CCrHfN [Cm], Fe on the Cr site (Fe_Cr), 1 of 8 replaced
functional: HSE06
remark: doubtful: it includes the strain energy of another functional's geometry
substitutional energy: 2.19 eV

Mg5O6Zn [R32], H on the O site (H_O) (site 1 of 3), 1 of 24 replaced
functional: HSE06
remark: doubtful: it includes the strain energy of another functional's geometry
substitutional energy: 6.89 eV

Cu2ZnO4 [R3m], Ga substituting for Zn (6-fold site), 1 in 4
functional: r2SCAN
substitutional energy: -2.16 eV

AlBa2 [I4/mmm], Zn on the Al site (Zn_Al), 1 of 9 replaced
functional: HSE06
remark: doubtful
substitutional energy: -0.25 eV

Li2O3Si [Cmc21], B on the Si site (B_Si), 1 of 6 replaced
functional: LDA
remark: doubtful: it includes the strain energy of another functional's geometry
substitutional energy: 3.22 eV

Ag3Sn [Pm-3m], Au on the Ag site (Au_Ag), 1 of 24 replaced
functional: HSE06
substitutional energy: -0.18 eV

MoSi4Ti3 [Pmmm], Re on the Mo site (Re_Mo), 1 of 4 replaced
functional: r2SCAN+SOC
remark: doubtful: it includes the strain energy of another functional's geometry
substitutional energy: 0.57 eV

Al2Co3Ga [P4/mmm], Hg on the Ga site (Hg_Ga), 1 of 4 replaced
functional: PBEsol
substitutional energy: 2.14 eV

Ge3SnTe4 [Pm], Cu on the Ge site (Cu_Ge) (site 2 of 3), 1 of 12 replaced
functional: rVV10
substitutional energy: 0.65 eV

CoFe6Pt [Pmmm], Au on the Pt site (Au_Pt), 1 of 4 replaced
functional: PET-OMat-S (machine-learned potential)
substitutional energy: 1.07 eV

Ag2GaBSe4 [I-4], Hg substituting for Ga, 1 in 4
functional: MACE-MPA-0 (machine-learned potential)
substitutional energy: 1.17 eV

Ge3Si [Pmma], C substituting for Ge (site 1 of 3), 1 in 24
functional: PET-MAD-S 1.6 (machine-learned potential)
substitutional energy: 2.20 eV

ThSi2-type YSi2 [I41/amd], Bi substituting for Si, 1 in 20
functional: r2SCAN
substitutional energy: 1.79 eV

Ag3NbSe2Te2 [Cmm2], Cd substituting for Ag (site 2 of 2), 1 in 12
functional: PBEsol
substitutional energy: 0.52 eV

Ir2Y5 [P-1], Cu on the Ir site (Cu_Ir), 1 of 8 replaced
functional: PBEsol
substitutional energy: 1.78 eV

Ag3CuAl3 [I4mm], Co substituting for Ag (next to 4 Ag, 5 Al and 4 Cu), 1 in 15
functional: PBEsol
substitutional energy: -0.43 eV